Calculated properties

[MACE-MPA-0 (machine-learned potential)] Zr2Ti2GeSi (P4mm): cell volume per atom = 17.9 Å3/atom
[MACE-MPA-0 (machine-learned potential)] MgLi₂SnS₄ (I-42m): cell volume per atom = 22.5 Å3/atom